Simulation summary

[r2SCAN meta-GGA] orthorhombic nickel monosilicide (NiSi) (Pnma), Al-N pair (Al on Si's site and N off-centre on a vacant Ni site), MnP prototype, 96 sites in the supercell, d = 4.05 Å, site distance 3.48 Å, common host neighbours: 1, 3 Si + 1 Ni around N: d_min(N-Si) = 1.80 Å, off-centre shift of nitrogen relative to its lattice site = 1.03 Å
[HSE06 hybrid DFT] tetragonal Al2SbAs (P-4m2), Sc_Al, atomically ordered alloy: single stable charge state of the dopant = 0.00 e
[rev-vdW-DF2] clean RuAl(110) surface, ordered monolayer of the thiol C4H10S (R-SH → RS* + ½ H2, R = butyl), 3.19 molecules/nm², 2 per cell (remark: this kind of calculation missed its lab check; r2SCAN+rVV10's magnetism here may be an artefact; such changes were mostly too negative): change in work function after coating (Δφ) = -1.16 eV
[DD-r²SCAN] zinc-blende gallium arsenide (F-43m), Si_As–V_Ga pair, total spin moment of 0 μB in the 0 charge state and 1 μB in the -1 charge state (remark: it has rearranged away from the named sites; the same atoms are lower as another defect; one charge is never the lowest (negative U); one vibration describes it poorly; from an extrapolated curve; such barriers missed their lab check, and real ones can be far lower): Marcus barrier for conduction-band electron capture by the 0 charge state = 0.02 eV, Marcus barrier height for hole trapping at the defect with charge -1 = 0.01 eV
[ωB97M-V/C-PCM//B3LYP-D4] breaking of the Si-N bond by OH⁻(aq) in SiN_x modeled as the cluster Si(OH)3-NHSiH3, associative pathway, 2 additional explicit waters, etchant concentration 1 mol/L (remark: this method missed its lab check): ΔG(separated reactants → reactant complex) at 25 °C = -25.2 kJ mol⁻¹, ΔG‡(TS1) vs. separated reactants (Si–O formation, 25 °C) = 21.5 kJ mol⁻¹, Gibbs free energy at 25 °C of adduct intermediate Int1 referenced to the infinitely separated reactants = -6.3 kJ mol⁻¹, Gibbs free energy of the second transition state (H transfer) relative to the separated reactants at 25 °C = 28.5 kJ mol⁻¹, Gibbs energy ΔG of the 2nd intermediate (addition complex) relative to the infinitely separated reactants at 25 °C = 25.4 kJ mol⁻¹, ΔG(separated reactants → product complex) at 25 °C = -47.7 kJ mol⁻¹
[r2SCAN meta-GGA] rearranged form of amorphous Al2O3 with OH, then modified (added HF: 5.4 per nm²), recoil ejection of H2O from the surface, kick along the outward normal to the group H2O as a whole, which has no covalent bonds to the surface and whose O lies 0.96 Å below the highest atom, 1.11 nm² cell at 0 K (remark: not checked against measurements; a learned potential made the glass): neutral H2O removal energy at frozen geometry = 1.21 eV
[TASK on r²SCAN geometries] cubic BN (F-43m) doped with Mg on 1.56% of the B sites (1.3×10²¹ cm⁻³), periodic charge-neutral doping, pristine r2SCAN lattice constants, SOC not included (remark: not checked against measurements; its carriers are neither clearly free nor bound): spin magnetic moment per dopant atom = 0.94 μB, local spin moment m_Mg = 0.02 μB, contribution of Mg's neighbours to the magnetic moment = 0.34 μB
[rev-vdW-DF2//r²SCAN+rVV10] initially bare ZrN(100), after adsorbing 7.2 Br per nm², removal of one surface atom as ZrBr4(g), 0.84 nm² cell (remark: not checked against measurements; an upper bound): ΔE_removal at the most favorable site found, with any ligands drawn from the surface = 4.61 eV
[HSE06 hybrid DFT] a-HfO2/a-SiO2 interface with a nearby oxygen vacancy, depth in a-SiO2 = 0.8 Å, relative to interface 1 (remark: one site in one model; one charge is only metastable; this method missed its lab check): E(0/-1) − EV, with EV of amorphous HfO2 = 6.92 eV
[rev-vdW-DF2] reaction Hf(NH3)(Cp)* → Hf(Cp)* + NH3* on Hf/N-terminated HfN(100) (remark: this method missed its lab check; only an estimate, as no saddle converged): energy barrier for the surface reaction from the adsorbed initial state = 0.45 eV
[harmonic transition-state theory on optB88-vdW//rev-vdW-DF2] the reaction SiBr3N(CH3)2* → SiBr2N(CH3)2* + Br* on Si-terminated Mo5Si3(110) (remark: the same calculation in rev-vdW-DF2 missed its lab check on barriers): log10 of the rate constant of the forward reaction in s⁻¹ at 200 °C = 8.3, log10 of the rate constant of the forward reaction in s⁻¹ at 300 °C = 9.0, log10 of the rate constant of the forward reaction in s⁻¹ at 400 °C = 9.5, common logarithm of the rate constant of the back reaction in s⁻¹ per site, at 300 °C and unit coverages = -5.4, log₁₀ of the surface reaction probability per collision from the gas phase at 300 °C = -2.4
[RPBE-D3//r²SCAN+rVV10] Hf(NMe2)4 adsorbed on amorphous Si3N4 with 4.3 F and 4.3 NH per nm², coverage 0.86 per nm², intact (remark: not checked against measurements; one small patch, and a learned potential made the glass; the surface is metastable, as it has a lower form): adsorbate binding energy Eb (more negative = stronger binding) = -1.26 eV
[optB86b-vdW on r²SCAN geometries] tetragonal titanium tantalum nitride (TiTaN2) (I4_1/amd), Ge diffusion by exchange with a vacancy, atomically ordered alloy, impurity substituting for nitrogen and paired with a vacant nitrogen site (remark: not checked against measurements): impurity–vacancy binding energy (positive if attractive) = 0.61 eV
[HSE06 ΔSCF on r²SCAN+rVV10 geometries] clean GaN(10-10), F atom (in C5HF6O2; bonded to C; F-C 1.31 Å; one of 2 alike) of reacted hexafluoroacetylacetone (enol) (split into C5HF6O2 (on Ga and N) and H (on N)), surface coverage 1.01 nm⁻² (remark: its lab check passed, but had no case like this; other products may be lower): F 1s BE (vs. E_vac of the adsorbate-free surface, one-point calibration to experiment) = 693.61 eV
[harmonic transition-state theory on rev-vdW-DF2] reaction Ni(tmeda)Cl2* → Ni(tmeda)Cl* + Cl* on Al/Ni-terminated NiAl(110) precovered with 3.0 CH3CH(CH2)CH3 per nm², 1.64 nm² cell, tmeda: tetramethylethylenediamine (remark: this method missed its lab check on clean surfaces' barriers; the barrier may be far too high, as the path may not begin at the reactant's lowest pose; may be too fast, as any rise to the separated fragments isn't counted): log10 of the rate constant of the forward reaction in s⁻¹ at 200 °C = 7.7, log10 of the rate constant of the forward reaction in s⁻¹ at 300 °C = 8.5, log10 of the rate constant of the forward reaction in s⁻¹ at 400 °C = 9.1
[DD-r²SCAN] bixbyite indium oxide (Ia-3), Os_In, In site surrounded by 6 O atoms averaging 2.18 Å away, m_tot(q = +2) = 3 μB, m_tot(q = +1) = 2 μB (remark: the host also self-traps holes; such values missed their lab check): full width at half maximum of the emission band at 0 K for hole capture at charge +1 = 0.48 eV